Computed values

At the rev-vdW-DF2 level, Pt2ZrS6 (space group C2/m, monoclinic) shows an average volume per atom of 20 Å3/atom.